DFT results

formula, symmetry, system, theory, remark, result, experiment
ScAlN2, P4/mmm, "neutral N vacancy (next to 4 Al and 2 Sc), 32-atom cell, from the pure elements", DFT-r2SCAN, -, formation energy E_f 3.74 eV, -
C54 TiGe2, Fddd, "(001) surface, 6.5 Å film", PET-OMat-S (machine-learned potential), -, E_surf 1.35 J/m^2, -
hexagonal Mn₃Sn (0001) surface, #194, film 4.2 angstroms in thickness, DFT-r2SCAN, -, "near-Fermi-level density of states (DOS, window half-width ≈ 0.2 eV) 0.845 states/eV per atom; spin polarisation of the electronic states near the Fermi level -44.09 %; maximum local spin moment 3.381 μB", -
CuTe, -, "Se substituting for Te in a sheet, 1 in 16", DFT-r2SCAN, -, "near-Fermi-level density of states (DOS, window half-width ≈ 0.4 eV) 0.356 states/eV per atom", -
In2AlSb2As, Imm2, "(100) surface, 4.4 Å film", DFT-HSE06, -, VBM depth below vacuum 5.37 eV, -
cubic Mn₂O₃, #206, "neutral manganese vacancy defect (Vac_Mn) (site 1 of 2), 40-atom cell, Mn-rich growth conditions", BLYP, doubtful: it includes the strain energy of another functional's geometry, formation energy E_f 2.33 eV, -
tetragonal ordered NaTa₀.₅Nb₀.₅O₃, #83, -, DFT-PBE, -, compression modulus 141 GPa, -
rhombohedral ordered Cs₀.₅K₀.₅Br (112̄0) surface, #166, film 7.5 angstroms in thickness, DFT-PBE, -, mean distance to the closest neighbouring atom 3.376 Å; separation of the film's two opposite outermost atomic planes 5.182 Å; smallest interatomic separation 3.290 Å, -
orthorhombic AlNi₂Sb, #25, -, PET-OMat-S (machine-learned potential), -, average volume per atom 14.9 Å3/atom, -
monoclinic CGe₃Si₄ (010) surface, #8, film 3.7 angstroms in thickness, DFT-PBEsol, -, VBM depth below vacuum 5.16 eV, -
hexagonal ordered W₀.₅Mo₀.₅Te₂, #187, "scandium dopant on a tungsten site (Sc_W), 1-in-4 doping, with -1.6% equibiaxial strain parallel to (0001)", rev-vdW-DF2, doubtful, energy of substitution -1.05 eV, -
zincblende CdS (110) surface, #216, film 18.7 angstroms in thickness, DFT-HSE06, -, VBM depth below vacuum 6.61 eV, "CdS (phase not stated): ionisation energy 6.7 eV (single crystal, (110) face, 1x1 surface)"
alpha-cristobalite SiO2, P41212, "(001) surface, 5.3 Å film", SCAN, -, VBM depth below vacuum 8.40 eV, SiO2 (amorphous): ionisation energy 9.4 eV
CdHg3STe3, R3m, -, PET-MAD-S 1.6 (machine-learned potential), -, average volume per atom 32.9 Å3/atom, -
Ge4Si, C2/m, -, DFT-PBE, doubtful: it includes the strain energy of another functional's geometry, ΔH_f 0.03 eV per atom, -
trigonal ordered Cd₀.₂₅Hg₀.₂₅Zn₀.₅S (112̄0) surface, #156, film 9.8 angstroms in thickness, DFT-PBE, -, VBM depth below vacuum 5.79 eV, -
rhombohedral BiSbSeTe₂, #160, "2D slab, 1 monolayer", HSE06@PBE, doubtful, VBM depth below vacuum 5.23 eV, -
orthorhombic Ge₄Si₂Ta₃ (001) surface, #21, film 6.7 angstroms in thickness, SevenNet-l3i5 (machine-learned potential), -, E_surf 1.41 J/m^2, -
rhombohedral GeN₂Zn, #160, -, PET-OMat-S+D3(BJ) (machine-learned potential), -, frequency of the lowest Γ-point optical mode (negative values denote imaginary frequencies) 120.7 cm⁻¹, -
monoclinic BiLi₂S₄Sc (010) surface, #12, film 9.5 angstroms in thickness, HSEsol, -, "computed direct gap E_g,dir 2.048 eV", -
Ti2HfCN2, P-3m1, "(10-10) surface, 5.4 Å film", DFT-r2SCAN, -, vacuum work function 4.08 eV, -
hexagonal Sn₂W (0001) surface, #180, film 7.5 angstroms in thickness, DFT-PBEsol, -, computed VBM–CBM gap 0.00 eV, -
trigonal SeTeV, #164, "2D slab, 4 monolayers", PBE+D3(BJ), -, magnetization M 0.30 μB/atom, -
orthorhombic Al₂As₂GaP, #44, -, PET-MAD-S 1.6+D3(BJ) (machine-learned potential), -, average volume per atom 21.7 Å3/atom, -
B1 NSc (001) surface, -, film 18.0 angstroms in thickness, DFT-r2SCAN, -, conduction band minimum below the vacuum level 3.48 eV, -
Zn3Si2GeN6, C2/m, -, DFT-PBEsol, -, polycrystalline longitudinal elastic wave velocity v_l 7.847 km s⁻¹; transverse wave speed c_T in a polycrystalline solid 4.271 km s⁻¹; elastic Debye temperature θ_D 685.0 K, -
Na2CdSiO4, C2221, "Ga substituting for Si, 1 in 4", DFT-PBEsol, -, computed largest gap near E_F 2.285 eV; computed HOMO-LUMO energy gap ΔE_HL 0.000 eV, -
orthorhombic I₂Sr (001) surface, #62, film 8.5 angstroms in thickness, PBE0@PBE, -, VBM depth below vacuum 7.44 eV, -
Ta2NbWCo12, I4/mmm, -, PW91, doubtful: it includes the strain energy of another functional's geometry, energy relative to the composition-weighted average of TaNbCo₆ and TaWCo₆ in their P4/mmm forms -3.022 meV per atom, -
CrTe, -, "thin (101̄0)-oriented layer, thickness ≈ 10 Å, Se substituted for the outermost Te", DFT-HSE06, doubtful: this k-mesh is coarse for a metal, vacuum work function 4.79 eV, -
rhombohedral AsBeGeP, #160, "neutral beryllium vacancy defect (Vac_Be), supercell size: 28 atoms, reference: pure elements", DFT-PBEsol, -, formation energy E_f 2.18 eV, -
orthorhombic ordered PbZr₀.₅Ti₀.₅O₃, #25, -, SevenNet-l3i5 (machine-learned potential), -, ΔH_f -2.37 eV per atom, -